Computed values

r2SCAN meta-GGA run on cubic perovskite SrTiO₃, Ce_{Sr} finished: Bader charge of the Ce atom in charge state +2 = 2.40 e, Bader charge of the Ce atom in charge state +1 = 2.18 e